DFT results

Antimony substituting for tin (Sb_Sn) (site 3 of 5) in ordered Sn0.5Ge0.4Si0.1 (space group Cm, #8) (substituted fraction x = 1/15) was studied in SevenNet-0 (machine-learned potential), where its ΔE_sub equals 0.0 eV.

V substituting for Sn in CdSnTe3 (space group R3m) (1 in 7) was studied in r2SCAN meta-GGA (remark: doubtful: it includes the strain energy of another functional's geometry), where its ΔE_sub equals -0.7 eV.

Aluminum substituting for mercury (Al_Hg) in ordered Hg0.5Zn0.5S0.5Te0.5 (space group R3m, #160) (substituted fraction x = 1/7) was studied in r2SCAN meta-GGA (remark: doubtful), where its ΔE_sub equals -1.2 eV.

Germanium substituting for nitrogen (Ge_N) (site 1 of 2) in beta-silicon nitride (space group P63/m, #176) (substituted fraction x = 1/16) was studied in DFT (PBEsol), where its ΔE_sub equals 7.0 eV.

Scandium substituting for aluminum (Sc_Al) in aluminum nitride (AlN) (substituted fraction x = 1/18) was studied in PET-MAD-S 1.6 (machine-learned potential), where its ΔE_sub equals 0.0 eV.

Phosphorus substituting for selenium (P_Se) (site 2 of 3) in Sb4SSe3I4 (space group Pm, #6) (substituted fraction x = 1/6) was studied in SevenNet-l3i5+D3(BJ) (machine-learned potential), where its ΔE_sub equals 0.9 eV.

Within DFT (PBEsol), Pb substituting for Na in Na3OCl (space group Pm-3m) (1 in 24) is found to have a ΔE_sub of 2.8 eV.

Within rev-vdW-DF2, antimony substituting for tin (Sb_Sn) (site 3 of 3) in CuSn3O4 (space group P4mm, #99) (substituted fraction x = 1/12) is found to have a ΔE_sub of 0.1 eV.

Within DFT (PBE), boron substituting for carbon (B_C) in rock-salt tantalum carbide (substituted fraction x = 1/16) is found to have a ΔE_sub of 0.1 eV.

Within PET-OMat-S (machine-learned potential), zinc substituting for gallium (Zn_Ga) (site 3 of 5) in Ga5AlAs6 (space group P3m1, #156) (substituted fraction x = 1/20) is found to have a ΔE_sub of 0.4 eV.

Within DFT-LDA, phosphorus substituting for oxygen (P_O) (site 8 of 8) in ordered Hf0.75Zr0.25O2 (space group P1, #1) (substituted fraction x = 1/16) (remark: doubtful: it includes the strain energy of another functional's geometry) is found to have a ΔE_sub of 8.8 eV.

Iron substituting for nickel (Fe_Ni) (9-fold site) in Ni2Al5 (space group P63/mmc, #194) (substituted fraction x = 1/8) was studied in r2SCAN meta-GGA, where its ΔE_sub equals 0.8 eV.

Hafnium substituting for titanium (Hf_Ti) in TiWSi4 (space group F222, #22) (substituted fraction x = 1/6) was studied in PET-OMAD-S (machine-learned potential), where its ΔE_sub equals 0.5 eV.

Within DFT-LDA, germanium substituting for gallium (Ge_Ga) (next to 1 In and 3 Se) in ordered In0.5Ga0.5S0.25Se0.75 (space group P3m1, #156) (1 in every 8, with +1% equibiaxial strain parallel to (0001) in the ordered crystal's frame) (remark: doubtful: it includes the strain energy of another functional's geometry) is found to have a ΔE_sub of 1.3 eV.

Within PET-OMat-S+D3(BJ) (machine-learned potential), silicon substituting for indium (Si_In) (site 2 of 3) in ordered In0.75Ga0.25Se0.75S0.25 (space group P3m1, #156) (substituted fraction x = 1/12) is found to have a ΔE_sub of 0.9 eV.

Copper substituting for manganese (Cu_Mn) in L12 Ni3Mn (substituted fraction x = 1/8) was studied in MACE-MPA-0 (machine-learned potential), where its ΔE_sub equals 0.7 eV.

Aluminum substituting for nickel (Al_Ni) in PtNiSi2 (space group Pmn21, #31) (substituted fraction x = 1/8) was studied in r2SCAN meta-GGA (remark: doubtful: it includes the strain energy of another functional's geometry), where its ΔE_sub equals 1.7 eV.

Within DFT (PBE), F substituting for O (next to 2 Ge) in GeSiN2O (space group Cm) (1 in 6) is found to have a ΔE_sub of 1.6 eV.

Iridium substituting for platinum (Ir_Pt) in Cu3Au-type PtCu3 (substituted fraction x = 1/8) was studied in optB86b-vdW (remark: doubtful: it includes the strain energy of another functional's geometry), where its ΔE_sub equals 1.2 eV.

Within DFT (PBE), Ge substituting for As in Cu3AsSe4 (space group I-42m) (1 in 4) is found to have a ΔE_sub of -0.9 eV.

Within DFT (PBEsol), arsenic substituting for sulfur (As_S) (site 1 of 3) in ordered Sn0.5Ge0.5S1.5Se0.5 (space group P1, #1) (substituted fraction x = 1/18) is found to have a ΔE_sub of 1.4 eV.

Arsenic substituting for tin (As_Sn) in ordered Ge0.5SiSn0.5C (space group I-4m2, #119) (substituted fraction x = 1/5) was studied in MACE-MPA-0 (machine-learned potential) (remark: doubtful: it relaxed to a cell whose proportions differ from the given one's by over 8%), where its ΔE_sub equals 1.1 eV.

Chlorine substituting for selenium (Cl_Se) in clausthalite (lead selenide) (substituted fraction x = 1/16) was studied in r2SCAN meta-GGA, where its ΔE_sub equals -0.1 eV.

Indium substituting for zirconium (In_Zr) (next to 3 S and 3 Se) in ZrSSe (space group P1, #1) (substituted fraction x = 1/12) was studied in MACE-MPA-0 (machine-learned potential) (remark: doubtful: it includes the strain energy of another functional's geometry), where its ΔE_sub equals 3.9 eV.